First-principles data

According to HSE06 on r²SCAN geometries, an O atom (bonded to 1 In and 2 Ga; 2.62 Å from the defect) at an O vacancy holding one H (charge +1; as H on metal; the missing O was bonded to 1 In and 2 Ga; nearest metals Ga at 1.7 Å, In at 2.0 Å, Ga at 2.6 Å, Ga at 3.3 Å and In at 3.4 Å) in amorphous ternary oxide containing indium and gallium in a mole ratio of 1 to 2 (remark: such values missed their lab check; a learned potential made the glass) has a ¹⁷O quadrupole coupling C_Q (eQV_zz/h) of 4.65 MHz.
According to r2SCAN, an O atom (bonded to 3 Ga; 3.94 Å from the defect) at interstitial H (charge -1; as a hydroxyl; nearest metals Zn at 2.5 Å, Ga at 2.5 Å, Zn at 2.6 Å, Ga at 2.8 Å and Ga at 3.0 Å) in amorphous ternary oxide containing gallium and zinc in a mole ratio of 5 to 1 (remark: such values missed their lab check; a learned potential made the glass; metals trap two of the electrons) has a ¹⁷O quadrupole coupling C_Q (eQV_zz/h) of 6.32 MHz and an asymmetry ηQ of the quadrupole coupling tensor of 0.33.
At the LAK on r²SCAN geometries level, an O atom (bonded to 3 In and 1 Ga; 3.65 Å from the defect) at an O vacancy (charge +2; the missing O was bonded to 4 In; nearest metals In at 2.3 Å, In at 2.4 Å, In at 2.6 Å, In at 2.7 Å and Ga at 3.3 Å) in amorphous In-Ga-Zn oxide (In:Ga:Zn = 3:2:1) (remark: such values missed their lab check; a learned potential made the glass; the structure isn't a minimum in HSE06) shows a ¹⁷O quadrupole coupling C_Q (eQV_zz/h) of -2.70 MHz.
At the HSE06 on r²SCAN geometries level, an O atom (bonded to 2 Ga and 1 Zn; 3.14 Å from the defect) at an O vacancy holding one H (charge -1; as H on metal; the missing O was bonded to 2 Ga and 1 Zn; nearest metals Ga at 1.6 Å, Zn at 1.8 Å, Ga at 3.1 Å, Zn at 3.4 Å and Ga at 3.5 Å) in amorphous Ga-Zn oxide (Ga:Zn = 2:1) (remark: such values missed their lab check; a learned potential made the glass; metals trap two of the electrons) shows a ¹⁷O quadrupole coupling C_Q (eQV_zz/h) of 4.89 MHz.